DFT results

We ran DFT-r2SCAN on tetragonal Hf2ZrSiO8 in I-4m2, No. 119 (biaxially strained by +1.5% in the (001) plane, cell otherwise fixed) and found that its mean electron mass is 0.64 electron masses. We ran DFT-PBEsol on rhombohedral ordered In0.75Al0.25N in R3m, No. 160 and found that its lattice constant a is 3.415 Å, its lattice constant c is 33.77 Å, its density is 6.244 g/cm³ and its mean distance to the nearest neighbour is 2.051 Å. When tetragonal RuCu2Al in P4/mmm, No. 123 is calculated with MACE-MPA-0 (machine-learned potential), the volume is 13 Å³ per atom. When orthorhombic ordered Mg0.25Zn0.75O in Amm2, No. 38 (under uniaxial strain of -2.4% in the [010] direction, other dimensions fixed) is calculated with DFT-PBEsol, the energy relative to the unstrained cell is 4.861 meV/atom and the uniaxial stress, positive in tension is -5.196 GPa. We ran DFT-PBEsol on CsSnCl2Br perovskite in P4/mmm, No. 123 (biaxially strained by +3% in the (001) plane, cell otherwise fixed) and found that its mean in-plane stress, positive in tension is 1.671 GPa. When monoclinic Ba2CoO3 in C2/c, No. 15 is calculated with PBE+U, the volume is 18 Å³ per atom. When an atomically thin sheet of BiTeCl (uniaxially strained by -0.8% along a shortest lattice vector) is calculated with HSE06+D3(BJ), the calculated band gap is 2.5 eV. We ran DFT-PBE on monoclinic GaAl2BAs4 in Cm, No. 8 (at 1 GPa) and found that its volume is 21 Å³ per atom. When TiN ((001) biaxial strain, ε = +1.5%) is calculated with MEAM (force field), the lowest optical phonon at the zone centre (negative if imaginary) is 433.5 cm⁻¹. We ran DFT-PBE on trigonal PbHg5Se6 in P3m1, No. 156 and found that its volume is 32 Å³ per atom. When orthorhombic MnCoPtNi in Pmm2, No. 25 ((100) biaxial strain, ε = +0.5%) is calculated with DFT (LDA), the density of states within about 0.2 eV of the Fermi level is 1.361 states/eV per atom, the mean Fermi velocity is 2.022 10⁵ m/s, the spin polarisation near the Fermi level is -4.02 % and the largest spin moment on one atom is 3.088 μB. We ran DFT-PBEsol on cubic Ag2CoSn in Fm-3m, No. 225 (remark: doubtful) and found that its density of states within about 0.2 eV of the Fermi level is 1.292 states/eV per atom, its mean Fermi velocity is 2.267 10⁵ m/s and its spin polarisation near the Fermi level is -75.67 %.